First-principles data

formula  space group  theory  result
Ti3MnAl2  Cmmm  r2SCAN meta-GGA  mean Bader effective charge Q_B of Ti 0.97 e; mean Bader effective charge Q_B of Mn -1.32 e; mean Bader effective charge Q_B of Al -0.79 e
orthorhombic HfNiGa2  Cmcm, No. 63  r2SCAN meta-GGA  mean Bader effective charge Q_B of Hf 1.54 e; mean Bader effective charge Q_B of Ni -0.86 e; mean Bader effective charge Q_B of Ga -0.34 e
monoclinic Cs2Hg3I8·H2O  Cm, No. 8  r2SCAN+rVV10  mean Bader effective charge Q_B of Cs 0.85 e; mean Bader effective charge Q_B of Hg 0.41 e; mean Bader effective charge Q_B of O -1.22 e; mean Bader effective charge Q_B of H 0.58 e; mean Bader effective charge Q_B of I -0.36 e
Sc6C2O2N  C2/m  r2SCAN meta-GGA  mean Bader effective charge Q_B of Sc 1.67 e; mean Bader effective charge Q_B of C -2.21 e; mean Bader effective charge Q_B of O -1.53 e; mean Bader effective charge Q_B of N -1.94 e
orthorhombic YPaS3  Pnma, No. 62  r2SCAN meta-GGA  mean Bader effective charge Q_B of Y 1.95 e; mean Bader effective charge Q_B of Pa 2.03 e; mean Bader effective charge Q_B of S -1.33 e
monoclinic Ca2PdSb  P21/m, No. 11  r2SCAN+rVV10  mean Bader effective charge Q_B of Ca 1.37 e; mean Bader effective charge Q_B of Pd -1.36 e; mean Bader effective charge Q_B of Sb -1.38 e
BaAuCrTe3  P21/m  r2SCAN+rVV10  mean Bader effective charge Q_B of Ba 1.37 e; mean Bader effective charge Q_B of Au -0.31 e; mean Bader effective charge Q_B of Cr 1.05 e; mean Bader effective charge Q_B of Te -0.71 e
SrAgSn3  Cmcm  r2SCAN meta-GGA  mean Bader effective charge Q_B of Sr 1.45 e; mean Bader effective charge Q_B of Ag -0.60 e; mean Bader effective charge Q_B of Sn -0.28 e
tetragonal Ca2Cu4AlGe3  P-4m2, No. 115  r2SCAN meta-GGA  mean Bader effective charge Q_B of Ca 1.39 e; mean Bader effective charge Q_B of Cu -0.57 e; mean Bader effective charge Q_B of Al 1.33 e; mean Bader effective charge Q_B of Ge -0.61 e
SrScIn4O8  R3m  r2SCAN meta-GGA  mean Bader effective charge Q_B of Sr 1.59 e; mean Bader effective charge Q_B of Sc 2.11 e; mean Bader effective charge Q_B of In 1.78 e; mean Bader effective charge Q_B of O -1.35 e
tetragonal LaNi2Al9  I41/amd, No. 141  r2SCAN meta-GGA  mean Bader effective charge Q_B of La 1.31 e; mean Bader effective charge Q_B of Ni -2.72 e; mean Bader effective charge Q_B of Al 0.46 e
Y4GeTe3  I4/mmm  r2SCAN+rVV10  mean Bader effective charge Q_B of Y 1.68 e; mean Bader effective charge Q_B of Ge -2.12 e; mean Bader effective charge Q_B of Te -1.53 e
tetragonal Sr2FeTiO6  P4/mmm, No. 123  r2SCAN+U  mean Bader effective charge Q_B of Sr 1.63 e; mean Bader effective charge Q_B of Fe 1.97 e; mean Bader effective charge Q_B of Ti 2.37 e; mean Bader effective charge Q_B of O -1.27 e
tetragonal RbAc5Se8  I-4, No. 82  r2SCAN+rVV10  mean Bader effective charge Q_B of Rb 0.75 e; mean Bader effective charge Q_B of Ac 1.99 e; mean Bader effective charge Q_B of Se -1.34 e
monoclinic Zr3RuGa3  C2/m, No. 12  r2SCAN meta-GGA  mean Bader effective charge Q_B of Zr 1.43 e; mean Bader effective charge Q_B of Ru -1.25 e; mean Bader effective charge Q_B of Ga -1.01 e
hexagonal Tm5Ge3C  P63/mcm, No. 193  r2SCAN meta-GGA  mean Bader effective charge Q_B of Tm 1.57 e; mean Bader effective charge Q_B of Ge -1.92 e; mean Bader effective charge Q_B of C -2.09 e
monoclinic lanthanum manganese oxide  C2/c, No. 15  r2SCAN+U  mean Bader effective charge Q_B of La 2.15 e; mean Bader effective charge Q_B of Mn 1.79 e; mean Bader effective charge Q_B of O -1.31 e
monoclinic ZnF2·2H2O  C2/m, No. 12  r2SCAN+rVV10  mean Bader effective charge Q_B of Zn 1.50 e; mean Bader effective charge Q_B of O -1.27 e; mean Bader effective charge Q_B of H 0.65 e; mean Bader effective charge Q_B of F -0.79 e
rhombohedral NaPuTeSe  R3m, No. 160  r2SCAN+rVV10  mean Bader effective charge Q_B of Na 0.86 e; mean Bader effective charge Q_B of Pu 1.66 e; mean Bader effective charge Q_B of Te -1.21 e; mean Bader effective charge Q_B of Se -1.31 e
monoclinic Mn2Pt4Cu3  C2/m, No. 12  r2SCAN meta-GGA  mean Bader effective charge Q_B of Mn 1.02 e; mean Bader effective charge Q_B of Pt -0.67 e; mean Bader effective charge Q_B of Cu 0.22 e
Rh2Pt4Cu3  C2/m  r2SCAN meta-GGA  mean Bader effective charge Q_B of Rh 0.02 e; mean Bader effective charge Q_B of Pt -0.27 e; mean Bader effective charge Q_B of Cu 0.35 e
tetragonal Ca2TeSe  P4/mmm, No. 123  r2SCAN+rVV10  mean Bader effective charge Q_B of Ca 1.49 e; mean Bader effective charge Q_B of Te -1.46 e; mean Bader effective charge Q_B of Se -1.52 e
Rb2Ac2HfSe6  C2/m  r2SCAN+rVV10  mean Bader effective charge Q_B of Rb 0.81 e; mean Bader effective charge Q_B of Ac 1.99 e; mean Bader effective charge Q_B of Hf 2.15 e; mean Bader effective charge Q_B of Se -1.29 e
monoclinic Gd2Ag2SeS3  Cm, No. 8  r2SCAN meta-GGA  mean Bader effective charge Q_B of Ag 0.34 e; mean Bader effective charge Q_B of Gd 1.93 e; mean Bader effective charge Q_B of Se -1.06 e; mean Bader effective charge Q_B of S -1.16 e
cubic TiVFe2  Fm-3m, No. 225  r2SCAN meta-GGA  mean Bader effective charge Q_B of Ti 1.23 e; mean Bader effective charge Q_B of V 0.75 e; mean Bader effective charge Q_B of Fe -0.99 e
tetragonal Sc4FePt3  P4/mmm, No. 123  r2SCAN meta-GGA  mean Bader effective charge Q_B of Sc 1.59 e; mean Bader effective charge Q_B of Fe -1.26 e; mean Bader effective charge Q_B of Pt -1.70 e
hexagonal MgAg2Ga  P63/mmc, No. 194  r2SCAN meta-GGA  mean Bader effective charge Q_B of Mg 1.58 e; mean Bader effective charge Q_B of Ag -0.84 e; mean Bader effective charge Q_B of Ga 0.09 e
TlHg2InCl4  P1  r2SCAN+rVV10  mean Bader effective charge Q_B of Tl 0.72 e; mean Bader effective charge Q_B of Hg 0.05 e; mean Bader effective charge Q_B of In 1.66 e; mean Bader effective charge Q_B of Cl -0.62 e
triclinic C14H18ClN3O4  P-1, No. 2  r2SCAN+rVV10  mean Bader effective charge Q_B of C 0.25 e; mean Bader effective charge Q_B of H 0.29 e; mean Bader effective charge Q_B of O -1.24 e; mean Bader effective charge Q_B of N -1.00 e; mean Bader effective charge Q_B of Cl -0.75 e
triclinic BaSrYNbO6  P-1, No. 2  r2SCAN meta-GGA  mean Bader effective charge Q_B of Ba 1.57 e; mean Bader effective charge Q_B of Sr 1.64 e; mean Bader effective charge Q_B of Y 2.21 e; mean Bader effective charge Q_B of Nb 2.87 e; mean Bader effective charge Q_B of O -1.38 e
monoclinic KCaNiCl6  C2, No. 5  r2SCAN+U+rVV10  mean Bader effective charge Q_B of K 0.88 e; mean Bader effective charge Q_B of Ca 1.59 e; mean Bader effective charge Q_B of Ni 1.19 e; mean Bader effective charge Q_B of Cl -0.61 e
tetragonal Pd4CuSb2  P4/mmm, No. 123  r2SCAN meta-GGA  mean Bader effective charge Q_B of Pd -0.31 e; mean Bader effective charge Q_B of Cu 0.26 e; mean Bader effective charge Q_B of Sb 0.50 e